Relaxed structures from a DFT study of CH2OH adsorbed on Ru(0001) precovered with 1.9 (Cp) per nm²

They can include metastable forms and reference structures, such as a clean host or a free molecule. Learned potentials proposed many of the starting structures, and made any amorphous part.

A slab (C16H18ORu100), relaxed in rev-vdW-DF2 with the first 50 atoms held:
135
Lattice="13.5531 0 0 -6.7765 11.7373 0 0 0 22.5" pbc="T T F"
Ru 0 1.565 6
Ru 2.711 1.565 6
Ru 5.421 1.565 6
Ru 8.132 1.565 6
Ru 10.842 1.565 6
Ru -1.355 3.912 6
Ru 1.355 3.912 6
Ru 4.066 3.912 6
Ru 6.777 3.912 6
Ru 9.487 3.912 6
Ru -2.711 6.26 6
Ru 0 6.26 6
Ru 2.711 6.26 6
Ru 5.421 6.26 6
Ru 8.132 6.26 6
Ru -4.066 8.607 6
Ru -1.355 8.607 6
Ru 1.355 8.607 6
Ru 4.066 8.607 6
Ru 6.776 8.607 6
Ru -5.421 10.955 6
Ru -2.711 10.955 6
Ru 0 10.955 6
Ru 2.711 10.955 6
Ru 5.421 10.955 6
Ru 1.355 0.782 8.138
Ru 4.066 0.782 8.138
Ru 6.777 0.782 8.138
Ru 9.487 0.782 8.138
Ru 12.198 0.782 8.138
Ru 0 3.13 8.138
Ru 2.711 3.13 8.138
Ru 5.421 3.13 8.138
Ru 8.132 3.13 8.138
Ru 10.843 3.13 8.138
Ru -1.355 5.477 8.138
Ru 1.355 5.477 8.138
Ru 4.066 5.477 8.138
Ru 6.777 5.477 8.138
Ru 9.487 5.477 8.138
Ru -2.711 7.825 8.138
Ru 0 7.825 8.138
Ru 2.711 7.825 8.138
Ru 5.421 7.825 8.138
Ru 8.132 7.825 8.138
Ru -4.066 10.172 8.138
Ru -1.355 10.172 8.138
Ru 1.355 10.172 8.138
Ru 4.066 10.172 8.138
Ru 6.777 10.172 8.138
Ru 2.712 6.271 10.245
Ru 0.003 10.95 10.242
Ru -0.007 1.558 10.294
Ru 2.704 1.563 10.28
Ru 5.419 1.56 10.279
Ru 8.127 1.569 10.281
Ru 10.854 1.569 10.26
Ru -1.366 3.91 10.271
Ru 1.359 3.926 10.276
Ru 4.066 3.923 10.269
Ru 6.777 3.917 10.281
Ru 9.479 3.92 10.259
Ru -2.723 6.259 10.286
Ru 0.002 6.262 10.28
Ru 5.429 6.263 10.26
Ru 8.133 6.258 10.274
Ru -4.061 8.61 10.287
Ru -1.358 8.605 10.266
Ru 1.354 8.6 10.279
Ru 4.063 8.608 10.28
Ru 6.773 8.603 10.273
Ru -5.426 10.961 10.276
Ru -2.708 10.953 10.262
Ru 2.718 10.961 10.277
Ru 5.423 10.952 10.255
Ru 1.348 0.769 12.332
Ru 9.483 0.773 12.334
Ru 0.062 3.132 12.329
Ru 2.716 3.115 12.313
Ru 5.43 3.123 12.309
Ru 8.131 3.169 12.323
Ru -1.378 5.505 12.344
Ru 9.487 5.496 12.338
Ru -2.723 7.812 12.333
Ru 0.014 7.836 12.323
Ru 2.651 7.841 12.335
Ru 8.176 7.834 12.326
Ru 1.379 10.133 12.32
Ru -4.098 10.167 12.327
Ru 4.069 10.156 12.324
Ru 6.808 10.179 12.326
Ru 4.031 0.8 12.438
Ru 6.762 0.784 12.365
Ru 12.206 0.763 12.437
Ru 10.843 3.129 12.386
Ru 1.313 5.446 12.388
Ru 4.055 5.47 12.366
Ru 6.78 5.473 12.441
Ru 5.435 7.841 12.353
Ru -1.356 10.155 12.371
C 0.519 4.753 14.231
C 9.809 2.238 14.447
H 0.286 3.659 14.389
C 4.266 6.756 14.443
C -0.381 11.164 14.44
C 11.162 0.327 14.515
C 9.767 0.782 14.464
C 6.264 0.875 14.478
C 4.812 1.16 14.524
C 11.18 2.685 14.515
C 5.964 5.137 14.549
C 4.499 5.332 14.502
C 6.588 6.429 14.54
C 5.541 7.462 14.479
C -1.694 10.55 14.485
C -2.675 11.649 14.526
C 12.025 1.472 14.558
O -0.754 5.417 14.563
H -0.563 6.383 14.611
H 8.963 2.867 14.744
H 3.319 7.224 14.732
H 0.521 10.627 14.75
H 7.587 6.627 14.931
H 4.668 11.076 14.884
H -3.679 11.523 14.932
H 8.973 0.231 14.968
H -0.537 1.455 15.01
H 6.985 1.503 15.007
H 4.407 2.08 14.951
H -2.088 3.628 14.985
H 6.424 4.25 14.986
H 3.801 4.639 14.976
H 1.271 4.971 15.012
H 5.654 8.419 14.993
H -1.873 9.596 14.985

A slab (C16H18ORu100), relaxed in rev-vdW-DF2 with the first 50 atoms held:
135
Lattice="13.5531 0 0 -6.7765 11.7373 0 0 0 22.5" pbc="T T F"
Ru 0 1.565 6
Ru 2.711 1.565 6
Ru 5.421 1.565 6
Ru 8.132 1.565 6
Ru 10.842 1.565 6
Ru -1.355 3.912 6
Ru 1.355 3.912 6
Ru 4.066 3.912 6
Ru 6.777 3.912 6
Ru 9.487 3.912 6
Ru -2.711 6.26 6
Ru 0 6.26 6
Ru 2.711 6.26 6
Ru 5.421 6.26 6
Ru 8.132 6.26 6
Ru -4.066 8.607 6
Ru -1.355 8.607 6
Ru 1.355 8.607 6
Ru 4.066 8.607 6
Ru 6.776 8.607 6
Ru -5.421 10.955 6
Ru -2.711 10.955 6
Ru 0 10.955 6
Ru 2.711 10.955 6
Ru 5.421 10.955 6
Ru 1.355 0.782 8.138
Ru 4.066 0.782 8.138
Ru 6.777 0.782 8.138
Ru 9.487 0.782 8.138
Ru 12.198 0.782 8.138
Ru 0 3.13 8.138
Ru 2.711 3.13 8.138
Ru 5.421 3.13 8.138
Ru 8.132 3.13 8.138
Ru 10.843 3.13 8.138
Ru -1.355 5.477 8.138
Ru 1.355 5.477 8.138
Ru 4.066 5.477 8.138
Ru 6.777 5.477 8.138
Ru 9.487 5.477 8.138
Ru -2.711 7.825 8.138
Ru 0 7.825 8.138
Ru 2.711 7.825 8.138
Ru 5.421 7.825 8.138
Ru 8.132 7.825 8.138
Ru -4.066 10.172 8.138
Ru -1.355 10.172 8.138
Ru 1.355 10.172 8.138
Ru 4.066 10.172 8.138
Ru 6.777 10.172 8.138
Ru -1.365 3.906 10.245
Ru 6.782 3.912 10.242
Ru 0.001 1.557 10.26
Ru 2.706 1.562 10.282
Ru 5.415 1.566 10.282
Ru 8.13 1.555 10.277
Ru 10.841 1.567 10.281
Ru 1.346 3.908 10.269
Ru 4.069 3.917 10.28
Ru 9.492 3.917 10.279
Ru -0.01 6.249 10.276
Ru -2.712 6.257 10.28
Ru 2.709 6.266 10.28
Ru 5.423 6.258 10.262
Ru 8.132 6.264 10.265
Ru -4.071 8.618 10.286
Ru -1.359 8.617 10.271
Ru 1.357 8.617 10.294
Ru 4.058 8.608 10.276
Ru 6.776 8.601 10.287
Ru 0.002 10.943 10.26
Ru -5.42 10.954 10.274
Ru -2.722 10.957 10.259
Ru 2.713 10.954 10.255
Ru 5.423 10.959 10.272
Ru 4.031 0.763 12.322
Ru 6.783 0.789 12.334
Ru 9.503 0.789 12.324
Ru 12.189 0.764 12.35
Ru 2.72 3.127 12.309
Ru 8.177 3.129 12.32
Ru 10.8 3.175 12.334
Ru 1.37 5.48 12.313
Ru 9.483 5.46 12.323
Ru -2.746 7.83 12.344
Ru 0.029 7.77 12.329
Ru 2.718 7.838 12.332
Ru 8.136 7.842 12.333
Ru 5.41 7.855 12.327
Ru 4.075 10.141 12.327
Ru 6.791 10.129 12.327
Ru -4.083 10.162 12.338
Ru 1.36 0.781 12.439
Ru 0 3.142 12.371
Ru 5.413 3.14 12.367
Ru -1.35 5.529 12.388
Ru 4.033 5.498 12.438
Ru 6.79 5.486 12.368
Ru -1.355 10.171 12.387
Ru 1.376 10.175 12.438
C -1.146 6.561 14.232
C -0.988 2.348 14.448
C 6.385 4.106 14.437
H -0.316 7.31 14.39
C -1.105 11.506 14.447
C 0.405 0.46 14.534
C 6.91 0.535 14.463
C 12.552 0.889 14.475
C 0.375 2.819 14.509
C 5.058 3.514 14.479
C 4.099 4.641 14.524
C 6.28 5.554 14.482
C 4.841 5.871 14.525
C -0.806 10.096 14.516
C 1.227 11.292 14.515
C 1.245 1.624 14.551
H -3.1 6.683 14.611
O -2.358 7.331 14.564
C 0.667 9.972 14.559
H 4.704 0.185 14.746
H 11.703 2.955 14.742
H 7.294 3.582 14.747
H 4.461 6.809 14.931
H -6.071 11.222 14.916
H 2.223 11.542 14.886
H 11.766 0.334 14.992
H 6.989 1.496 14.972
H 2.241 1.639 14.995
H 4.863 2.575 15.003
H 0.654 3.764 14.979
H 3.1 4.544 14.953
H -0.959 5.8 15.013
H 7.023 6.172 14.988
H 1.179 9.122 15.01
H -1.479 9.377 14.985

A slab (C16H18ORu100), relaxed in rev-vdW-DF2 with the first 50 atoms held:
135
Lattice="13.5531 0 0 -6.7765 11.7373 0 0 0 22.5" pbc="T T F"
Ru 0 1.565 6
Ru 2.711 1.565 6
Ru 5.421 1.565 6
Ru 8.132 1.565 6
Ru 10.842 1.565 6
Ru -1.355 3.912 6
Ru 1.355 3.912 6
Ru 4.066 3.912 6
Ru 6.777 3.912 6
Ru 9.487 3.912 6
Ru -2.711 6.26 6
Ru 0 6.26 6
Ru 2.711 6.26 6
Ru 5.421 6.26 6
Ru 8.132 6.26 6
Ru -4.066 8.607 6
Ru -1.355 8.607 6
Ru 1.355 8.607 6
Ru 4.066 8.607 6
Ru 6.776 8.607 6
Ru -5.421 10.955 6
Ru -2.711 10.955 6
Ru 0 10.955 6
Ru 2.711 10.955 6
Ru 5.421 10.955 6
Ru 1.355 0.782 8.138
Ru 4.066 0.782 8.138
Ru 6.777 0.782 8.138
Ru 9.487 0.782 8.138
Ru 12.198 0.782 8.138
Ru 0 3.13 8.138
Ru 2.711 3.13 8.138
Ru 5.421 3.13 8.138
Ru 8.132 3.13 8.138
Ru 10.843 3.13 8.138
Ru -1.355 5.477 8.138
Ru 1.355 5.477 8.138
Ru 4.066 5.477 8.138
Ru 6.777 5.477 8.138
Ru 9.487 5.477 8.138
Ru -2.711 7.825 8.138
Ru 0 7.825 8.138
Ru 2.711 7.825 8.138
Ru 5.421 7.825 8.138
Ru 8.132 7.825 8.138
Ru -4.066 10.172 8.138
Ru -1.355 10.172 8.138
Ru 1.355 10.172 8.138
Ru 4.066 10.172 8.138
Ru 6.777 10.172 8.138
Ru 0.005 10.952 10.24
Ru -0.004 1.559 10.272
Ru 2.709 1.564 10.286
Ru 5.418 1.564 10.28
Ru 8.129 1.572 10.28
Ru 10.853 1.57 10.26
Ru -1.362 3.913 10.26
Ru 1.353 3.911 10.278
Ru 4.07 3.916 10.269
Ru 6.777 3.916 10.283
Ru 9.478 3.921 10.257
Ru -2.716 6.255 10.267
Ru -0.014 6.25 10.272
Ru 2.708 6.265 10.271
Ru 5.428 6.263 10.26
Ru 8.131 6.26 10.275
Ru -4.064 8.613 10.284
Ru -1.357 8.608 10.275
Ru 1.351 8.611 10.291
Ru 4.061 8.607 10.281
Ru 6.771 8.605 10.275
Ru -5.427 10.958 10.27
Ru -2.709 10.956 10.263
Ru 2.715 10.964 10.282
Ru 5.424 10.953 10.254
Ru 1.343 0.787 12.332
Ru 9.495 0.783 12.342
Ru 0.042 3.116 12.313
Ru 2.681 3.123 12.321
Ru 5.434 3.124 12.314
Ru 8.133 3.17 12.323
Ru 1.364 5.46 12.341
Ru 9.509 5.498 12.334
Ru -2.752 7.821 12.32
Ru 8.175 7.836 12.324
Ru 2.691 7.868 12.33
Ru 1.387 10.148 12.328
Ru -4.1 10.169 12.327
Ru 4.072 10.165 12.32
Ru 6.807 10.181 12.324
Ru 4.039 0.799 12.434
Ru 6.769 0.787 12.363
Ru 12.212 0.771 12.438
Ru 10.862 3.158 12.386
Ru -1.337 5.518 12.4
Ru 4.068 5.464 12.358
Ru 6.791 5.477 12.438
Ru 0.006 7.798 12.356
Ru 5.437 7.843 12.36
Ru -1.364 10.17 12.36
C -0.481 6.324 14.186
H -0.203 7.435 14.309
C 9.829 2.234 14.441
C 4.287 6.795 14.447
C -0.349 11.164 14.434
C 11.27 0.386 14.526
C 9.851 0.779 14.469
C 6.292 0.874 14.479
C 4.84 1.156 14.522
C 11.181 2.744 14.508
C 5.932 5.125 14.55
C 4.476 5.363 14.5
O 0.796 5.655 14.542
C 6.598 6.395 14.546
C 5.58 7.459 14.489
C -1.661 10.545 14.479
C -2.644 11.643 14.523
C 12.078 1.571 14.553
H 8.958 2.828 14.741
H 0.592 4.699 14.651
H 3.348 7.282 14.731
H 0.558 10.633 14.742
H 4.431 2.074 14.947
H 7.6 6.56 14.942
H 4.82 11.16 14.92
H -3.649 11.515 14.929
H 9.084 0.2 14.985
H 7.014 1.502 15.005
H -0.473 1.609 14.982
H 11.422 3.686 15.004
H 6.366 4.217 14.971
H 3.75 4.695 14.967
H -1.211 6.187 15.004
H 5.724 8.417 14.994
H -1.837 9.593 14.984

A slab (C16H18ORu100), relaxed in rev-vdW-DF2 with the first 50 atoms held:
135
Lattice="13.5531 0 0 -6.7765 11.7373 0 0 0 22.5" pbc="T T F"
Ru 0 1.565 6
Ru 2.711 1.565 6
Ru 5.421 1.565 6
Ru 8.132 1.565 6
Ru 10.842 1.565 6
Ru -1.355 3.912 6
Ru 1.355 3.912 6
Ru 4.066 3.912 6
Ru 6.777 3.912 6
Ru 9.487 3.912 6
Ru -2.711 6.26 6
Ru 0 6.26 6
Ru 2.711 6.26 6
Ru 5.421 6.26 6
Ru 8.132 6.26 6
Ru -4.066 8.607 6
Ru -1.355 8.607 6
Ru 1.355 8.607 6
Ru 4.066 8.607 6
Ru 6.776 8.607 6
Ru -5.421 10.955 6
Ru -2.711 10.955 6
Ru 0 10.955 6
Ru 2.711 10.955 6
Ru 5.421 10.955 6
Ru 1.355 0.782 8.138
Ru 4.066 0.782 8.138
Ru 6.777 0.782 8.138
Ru 9.487 0.782 8.138
Ru 12.198 0.782 8.138
Ru 0 3.13 8.138
Ru 2.711 3.13 8.138
Ru 5.421 3.13 8.138
Ru 8.132 3.13 8.138
Ru 10.843 3.13 8.138
Ru -1.355 5.477 8.138
Ru 1.355 5.477 8.138
Ru 4.066 5.477 8.138
Ru 6.777 5.477 8.138
Ru 9.487 5.477 8.138
Ru -2.711 7.825 8.138
Ru 0 7.825 8.138
Ru 2.711 7.825 8.138
Ru 5.421 7.825 8.138
Ru 8.132 7.825 8.138
Ru -4.066 10.172 8.138
Ru -1.355 10.172 8.138
Ru 1.355 10.172 8.138
Ru 4.066 10.172 8.138
Ru 6.777 10.172 8.138
Ru 5.422 6.269 10.248
Ru 0.008 1.567 10.261
Ru 2.702 1.559 10.304
Ru 5.421 1.558 10.282
Ru 8.139 1.564 10.28
Ru 10.844 1.572 10.287
Ru -1.362 3.92 10.255
Ru 1.347 3.907 10.275
Ru 4.071 3.924 10.277
Ru 6.779 3.923 10.262
Ru 9.49 3.919 10.28
Ru -2.709 6.257 10.279
Ru -0.009 6.257 10.291
Ru 2.713 6.261 10.281
Ru 8.137 6.26 10.259
Ru -4.065 8.606 10.268
Ru -1.353 8.611 10.282
Ru 1.353 8.611 10.272
Ru 4.063 8.605 10.278
Ru 6.772 8.606 10.28
Ru 0 10.95 10.258
Ru -5.418 10.951 10.258
Ru -2.714 10.955 10.267
Ru 2.716 10.958 10.254
Ru 5.428 10.958 10.28
Ru 4.048 0.77 12.326
Ru 9.495 0.801 12.332
Ru 12.176 0.764 12.341
Ru 2.779 3.13 12.335
Ru 5.443 3.115 12.317
Ru 8.153 3.114 12.316
Ru 10.818 3.146 12.334
Ru -1.354 5.492 12.337
Ru 1.334 5.502 12.346
Ru -2.685 7.824 12.32
Ru -0.016 7.79 12.328
Ru 2.733 7.839 12.325
Ru 5.363 7.846 12.339
Ru 4.079 10.136 12.321
Ru -4.058 10.169 12.322
Ru 6.785 10.151 12.326
Ru 1.362 0.765 12.435
Ru 6.765 0.795 12.361
Ru 0.001 3.128 12.381
Ru 4.026 5.441 12.391
Ru 6.766 5.463 12.359
Ru 9.49 5.474 12.438
Ru 8.149 7.839 12.358
Ru 1.371 10.148 12.367
Ru -1.363 10.168 12.439
C 3.227 4.729 14.226
H 2.984 3.633 14.378
C 6.988 6.799 14.436
C 1.058 11.603 14.442
C 0.242 0.3 14.518
C 6.522 0.479 14.499
C 12.409 0.768 14.482
C -1.091 2.22 14.457
C 0.283 2.659 14.512
C 7.178 5.365 14.494
C 9.298 6.398 14.549
C 8.282 7.463 14.485
C 0.921 10.158 14.491
C 1.119 1.437 14.554
C 8.634 5.129 14.55
O 1.958 5.397 14.572
H 2.157 6.361 14.623
C -0.525 9.873 14.551
C -1.234 11.117 14.555
H 8.749 0.391 14.736
H 11.616 2.854 14.745
H 6.053 7.294 14.72
H 11.592 0.211 14.944
H -3.252 6.561 14.946
H -6.258 11.042 14.873
H 2.103 1.414 15.024
H 6.346 1.442 14.981
H 0.578 3.596 14.986
H 9.063 4.217 14.964
H 6.462 4.694 14.971
H 3.982 4.931 15.01
H 8.42 8.419 14.995
H -0.923 8.944 14.961
H 1.66 9.526 14.988
H -2.241 11.244 14.954
